When Ti4MoAl3 (space group Cm) (-1% biaxial strain in the (100) plane) is calculated with PBE, the average DOS within approximately ±0.2 eV of the Fermi level is 0.798 states/eV per atom.
We ran r2SCAN on Mg2PtPd (space group Fm-3m) (+1% uniaxial strain along [111], other dimensions held) and found that its average DOS within approximately ±0.2 eV of the Fermi level is 0.348 states/eV per atom, its avg. Fermi velocity vF is 8.124 10⁵ m/s, its energy relative to the unstrained structure is 1.015 meV atom⁻¹ and its uniaxial stress (tension positive) is 2.123 GPa.